r²SCAN+rVV10 predicts that TcCu2TlCl8 (space group P-1) has an electron density of states mass of 4.9 m_e, an effective density of conduction states at 300 K of 2.7e+20 per cm³, a distance to the next conduction band of its spin of 0.72 eV, a hole mass of 6.6 m_e, a hole density of states mass of 6.8 m_e and an effective density of valence states at 300 K of 4.4e+20 per cm³.
r²SCAN+rVV10 predicts that Rb2PtAs2 (space group Cmcm) has an electron density of states mass of 3.1 m_e, an effective density of conduction states at 300 K of 1.4e+20 per cm³, a distance to the next conduction band of 0.00 eV, a hole mass of 0.67 m_e, a hole density of states mass of 5.8 m_e and an effective density of valence states at 300 K of 3.5e+20 per cm³.
r²SCAN predicts that Sr3PrRhO6 (space group R-3c) has an electron density of states mass of 11 m_e, an effective density of conduction states at 300 K of 9.2e+20 per cm³, a distance to the next conduction band of 0.00 eV, a hole mass of 3.9 m_e, a hole density of states mass of 7.4 m_e and an effective density of valence states at 300 K of 5.1e+20 per cm³.
r²SCAN gives La2Bi2Ti3O12 (space group Fmm2) an electron density of states mass of 1.1 m_e, an effective density of conduction states at 300 K of 2.8e+19 per cm³, a distance to the next conduction band of 0.26 eV, a hole mass of 2.4 m_e, a hole density of states mass of 4.8 m_e and an effective density of valence states at 300 K of 2.7e+20 per cm³.